{"formula": "LiGeSbTe3", "sg": "P3m1", "xc": "r²SCAN+rVV10", "magnetic moment [μB per atom]": 0.0}
{"formula": "GdHg", "sg": "Pm-3m", "case": "(110) face", "xc": "DFT (r2SCAN)", "remark": "on (110), next to Gd", "energy barrier for CO2 dissociation from the molecularly adsorbed state (r²SCAN) [eV]": 1.38, "E_ads(dissociated CO2, adjacent fragments, r2SCAN) [eV]": -2.65}
{"formula": "FeSn2(CN)6", "sg": "P-3", "xc": "r²SCAN+rVV10", "minimum energy separation to the next conduction band for states near the CBM [eV]": 0.07, "effective electron mass m_n* in the direction of lowest mass [mₑ]": 1.81, "maximum directional electron effective mass [mₑ]": 3.76, "splitting between the spin-up and spin-down conduction band minima [eV]": 0.00, "interband spacing to the next-higher band at the electron band edge [eV]": 0.18, "smallest separation ΔE_min to the next band for near-edge hole states [eV]": 0.01}
{"formula": "Cu3GeS4", "sg": "I-42m", "xc": "DFT (r2SCAN)", "degree of elongation of the equilibrium particle shape": 1.05, "equilibrium crystal shape (ECS) flatness": 1, "proportion of the equilibrium particle surface occupied by the dominant facet type [%]": 28, "weighted surface energy γ̄ (Wulff shape) [J/m2]": 0.59, "formation energy of a 5-nanometer particle [eV per atom]": -0.346, "Wadell sphericity of the Wulff polyhedron": 0.96}